Relaxed structures from a DFT study of the aqueous cleavage of the Hf-O bond of Hf(OH)3-OHf(OH)3 (a cluster model of HfO2) by acid hydrolysis with H3O⁺; 2 further explicit waters, hydrolysis

They can include metastable forms and fragments. Learned potentials proposed many of the starting structures.

The reactants' complex (13 H, 2 Hf and 10 O atoms, charge +1, singlet), relaxed in B3LYP-D4 in a continuum of water:
25
pbc="F F F"
O 0.181 -0.879 3.475
Hf -0.895 -0.989 1.801
O -2.404 -2.066 2.437
O -1.874 0.745 1.423
O 0.775 -0.171 0.697
Hf 1.061 0.471 -1.366
O 0.269 -1.357 -1.845
O 0.783 1.337 -3.153
O 2.999 0.026 -1.518
O -0.832 1.568 -0.819
O 1.85 2.405 -0.376
O -0.632 -2.5 0.23
H -0.089 -1.296 4.305
H -3.085 -2.735 2.551
H -2.826 0.824 1.579
H -0.121 -1.551 -2.709
H 0.012 1.792 -3.518
H 3.795 0.557 -1.39
H -1.471 1.816 -1.504
H 1.544 0.012 1.259
H -1.335 1.323 0.02
H 2.701 2.765 -0.676
H 1.244 3.16 -0.293
H -0.295 -2.134 -0.675
H -1.357 -3.123 0.066

The products' complex (13 H, 2 Hf and 10 O atoms, charge +1, singlet), relaxed in B3LYP-D4 in a continuum of water:
25
pbc="F F F"
O -0.155 -2.315 -0.739
Hf -0.841 -1.914 1.116
O 0.139 -0.256 2.122
O 0.188 -3.191 2.155
O -2.673 -2.607 1.497
Hf 0.796 1.914 -1.202
O 1.196 1.614 0.792
O -0.988 1.119 -1.83
O 2.347 2.154 -2.463
O 1.38 -0.264 -1.428
O 0.234 3.776 -1.077
O -1.941 -0.227 0.163
H 0.343 -3.128 -0.914
H 0.771 -0.491 2.82
H 0.699 -3.759 2.738
H 1.279 2.396 1.358
H -1.66 1.717 -2.187
H 2.648 3.04 -2.709
H 2.285 -0.517 -1.186
H -2.828 -3.344 2.105
H 0.79 -1.043 -1.193
H 0.562 0.526 1.574
H -0.048 4.694 -1.05
H -1.614 0.302 -0.644
H -2.909 -0.196 0.182

The products' complex (13 H, 2 Hf and 10 O atoms, charge +1, singlet), relaxed in B3LYP-D4 in a continuum of water:
25
pbc="F F F"
O -0.339 -2.399 -0.788
Hf -1.093 -2.193 1.057
O 0.665 2.21 -2.672
O 0.47 -1.504 2.094
O -1.962 -3.769 1.841
Hf 0.972 1.818 -0.729
O 0.891 1.012 1.383
O -1.194 1.132 -0.721
O 2.962 2.012 -0.631
O 1.322 -0.372 -1.18
O 0.486 3.605 0.034
O -2.315 -0.611 0.929
H -0.862 -2.663 -1.56
H 0.78 -1.797 2.963
H 0.781 0.059 1.675
H 0.493 1.57 2.068
H -1.628 1.022 -1.58
H 3.617 1.902 -1.333
H 2.207 -0.729 -1.011
H -2.359 -4.563 1.458
H 0.675 -1.132 -1.087
H 0.749 1.581 -3.401
H -0.388 3.925 0.294
H -1.648 0.51 -0.079
H -3.282 -0.627 0.974
